Ta5VN6 (tantalum vanadium nitride) [P-6], -0.5% axial strain in the [1-100] direction | rev-vdW-DF2 | average DOS within approximately ±0.4 eV of the Fermi level: 0.176 states/eV per atom
Mn3PtTe4 [C2/m], spins alternating (010) planes | DFT-PBEsol | average DOS within approximately ±0.4 eV of the Fermi level: 0.790 states/eV per atom | maximum atom-resolved spin moment: 3.324 μB | energy relative to the FM-initialized state: 20.78 meV per Mn atom
molybdenum monophosphide (MoP) [P6_3/mmc], initial structure: P63mc | TPSS | average DOS within approximately ±0.4 eV of the Fermi level: 0.420 states/eV per atom
In3Al3NSb5 [P3m1] | rev-vdW-DF2 | average DOS within approximately ±0.4 eV of the Fermi level: 0.163 states/eV per atom
Pt7NiGe3Si5 [Pm] | DFT-PBEsol | average DOS within approximately ±0.4 eV of the Fermi level: 0.279 states/eV per atom
Ta2N2PI [Pc] | DFT (r2SCAN) | average DOS within approximately ±0.4 eV of the Fermi level: 0.347 states/eV per atom
NbTa2ReS8 (niobium tantalum rhenium sulfide) [P3m1] | PBE+D3(BJ) | average DOS within approximately ±0.4 eV of the Fermi level: 0.619 states/eV per atom
In4Al2N3P3 [Cm], under +2.25% shear between [010] and [100] | vdW-DF-cx | average DOS within approximately ±0.4 eV of the Fermi level: 0.108 states/eV per atom